Computed values

SnSi (Amm2) by r²SCAN → highest zone-center phonon frequency of the computed cell 441.2 cm⁻¹